formula & space group & experimental value & functional & calculated E_gap [eV] \\
\hline
TlV3O8 & P21/m & - & DFT-HSE06 & 2.86 \\
monoclinic WScMgNaO6 & P21 & - & DFT-HSE06 & 5.12 \\
rhombohedral RaNb2O11P2 & R-3c & - & DFT-HSE06 & 4.12 \\
Ca2CdN2 & I4/mmm & - & DD-RSH-CAM with spin-orbit coupling & 1.24 \\
AlGeSe3 & P-31m & - & r²SCAN+rVV10 & 1.68 \\
gamma-Y2Si2O7 & P21/c & - & DFT-HSE06 & 6.73 \\
tetragonal CdLi2GeTe4 & I-42m & - & DFT-HSE06 & 1.55 \\
orthorhombic tantalum(V) nitride & - & - & DD-r²SCANH with spin-orbit coupling & 2.27 \\
wurtzite GaN & P63mc & band gap = 3.4 eV (wurtzite, at Γ) & DD-r²SCANH with spin-orbit coupling & 3.68 \\
SrRhO3 & Pnma & - & DFT-r2SCAN & 0.00 \\
monoclinic thallium antimonide & C2/m & - & DFT-HSE06 & 0.00 \\
rhombohedral ZnHgSeS & R3m & - & G0W0 with spin-orbit coupling & 1.23 \\